Simulation summary

Ti5Ta in Cm | r2SCAN | energy of formation: 0.05 eV/atom
LaRuSbO in P4/nmm | r2SCAN | mean interband ε2 from 800 to 2500 nm: 5.8
Rb3WI2F6 in C2/m | r²SCAN+U | electron density of states mass: 13 m_e | effective density of conduction states at 300 K: 1.2e+21 per cm³ | distance to the next conduction band of its spin: 0.00 eV | distance to the conduction bottom of the other spin: 0.48 eV | hole mass: 3.4 m_e | hole density of states mass: 4.0 m_e
K2(H6TeO6)(SeO4) in C2/c | r2SCAN | electron mass (at 4° from c): 0.67 m_e | electron mass (at 4° from the normal to the bc plane): 0.72 m_e | electron mass (along b): 0.75 m_e
C10H10O2 in P-1 | r²SCAN+rVV10 | elastic constant (C45): 1.5 GPa | elastic constant (C46): -0.1 GPa | elastic constant (C56): -2.3 GPa
La3SbSe2 in P-3m1 | r²SCAN+rVV10 (remark: metallic, and in good metals electrons carry most of the heat) | bulk over shear modulus: 1.89 | longitudinal sound speed: 4.28 km/s | transverse sound speed: 2.39 km/s | mean sound speed: 2.66 km/s | Debye temperature: 254 K | minimum lattice thermal conductivity: 0.52 W/(m K)
VPd5Pt5 in P1 | r2SCAN | plasma frequency: 3.30 eV | rms Fermi velocity: 2.47 ×10⁵ m/s | resistivity times mean free path: 13.2 ×10⁻¹⁶ Ω m² | lowest plasma frequency: 3.15 eV | highest plasma frequency: 3.52 eV | resistivity times mean free path along best axis: 11.8 ×10⁻¹⁶ Ω m²
Ba8Rh2Ir in C2/m | r²SCAN+rVV10 | resistivity times mean free path along worst axis: 66.2 ×10⁻¹⁶ Ω m² | spin polarisation of current: 9 %
C4H14O6P2Sn in P2_1/c | HSE06 | computed band gap: 7.10 eV
Y2Ag3 in I4/mmm | r2SCAN | resistivity times mean free path along worst axis: 15.2 ×10⁻¹⁶ Ω m²
K2PbCd2Te4 in C2/m | r²SCAN+rVV10 | energy of formation: -0.79 eV/atom
Cr3FeIr12 in P4/mmm | r2SCAN | volume: 13.8 Å³/atom
NdAl3Br12 in P3_121 | r²SCAN+rVV10 | volume: 34.9 Å³/atom
KPbLaBr6 in P-31c | r²SCAN shifted to the HSE06 gap with spin–orbit coupling | refractive index at 589 nm (across c): 1.91 | refractive index at 589 nm (along c): 1.86
RbTlRhCl6 in P312 | HSE06 | sizes of the largest moments within atomic spheres (Tl): 0.27 μB
Cd(NH3)2I2 in C2/m | r²SCAN+rVV10 | field gradient Vzz (I): -16.2 ×10²¹ V/m² | field gradient's asymmetry (I): 0.21 | quadrupole coupling size (I): 270 MHz | highest NQR line (I): 80.2 MHz